Computed values

* tetragonal Ba2MgAg4Zn3 (P-4m2): r2SCAN worst-axis resistivity scaling figure of merit ρ_0 × λ 20.2 ×10⁻¹⁶ Ω m²